Simulation summary

crystal  symmetry  theory  result
AgBiSr$_{2}$  #221  r²SCAN  density 6.265 g/cm³; mean distance to the nearest neighbour 3.483 Å; lattice constant a 8.050 Å
Heusler TiRu2Ga  Fm-3m  r²SCAN  density 9.510 g/cm³; mean distance to the nearest neighbour 2.627 Å; lattice constant a 6.067 Å; mean distance from the Ru site to its 8 nearest neighbours 2.627 Å